Relaxed structures from a DFT study of the gas-phase abstraction Si(CH3)3(N(CH3)2) + F → Si(CH3)3(N(CH2)(CH3)) + HF

They can include metastable forms and fragments. Learned potentials proposed many of the starting structures.

The products' complex (5 C, 1 F, 15 H, 1 N and 1 Si atoms, doublet), relaxed in ωB97X-D3(BJ):
23
pbc="F F F"
C 1.083 -0.39 -1.788
H 1.581 0.093 -2.638
H 0.7 -1.402 -1.945
H 2.402 -0.83 -0.626
N 0.355 0.428 -0.95
C 0.736 1.833 -0.926
H 0.736 2.25 -1.947
H 0.019 2.411 -0.324
H 1.742 1.971 -0.49
Si -0.604 -0.194 0.404
C -0.727 -2.044 0.232
H -1.333 -2.443 1.062
H 0.267 -2.516 0.286
H -1.212 -2.345 -0.71
C -2.294 0.596 0.32
H -2.812 0.326 -0.614
H -2.239 1.694 0.374
H -2.915 0.255 1.165
C 0.252 0.267 1.995
H 0.326 1.359 2.12
H 1.269 -0.153 2.01
H -0.303 -0.13 2.861
F 2.971 -1.036 0.128
